Within HSE06, an Y atom occupying a Ti lattice site (Y$_{Ti}$) in rutile titanium dioxide (net magnetization 1 μB (q = 0), 0 μB (q = -1)) (remark: depends on the cell's size; such values missed their lab check) is found to have an energy of the effective phonon mode at charge 0, 1D configuration coordinate for the 0/-1 transition of 31 meV, a Franck–Condon relaxation energy in charge state -1 after a vertical transition from charge state 0 of 1.41 eV, a Huang–Rhys factor in charge state -1, starting from the geometry of charge state 0 of 36, an energy of the effective phonon mode at charge -1, 1D configuration coordinate for the 0/-1 transition of 34 meV and a luminescence band width at 0 K for capture of an electron by the defect with charge 0 of 0.57 eV. Within HSE06, a Sr monovacancy (V$_{Sr}$) in tetragonal strontium titanate (I4/mcm) (net magnetization 1 μB (q = -1), 0 μB (q = -2)) (remark: one charge is never the lowest (negative U); depends on the cell's size; may include a distortion of the host itself; such values missed their lab check) is found to have an energy of the effective phonon mode at charge -1, 1D configuration coordinate for the -1/-2 transition of 19 meV, a Franck–Condon relaxation energy in charge state -2 after a vertical transition from charge state -1 of 1.40 eV, a Huang–Rhys factor in charge state -2, starting from the geometry of charge state -1 of 56, an energy of the effective phonon mode at charge -2, 1D configuration coordinate for the -1/-2 transition of 21 meV and a luminescence band width at 0 K for capture of an electron by the defect with charge -1 of 0.50 eV.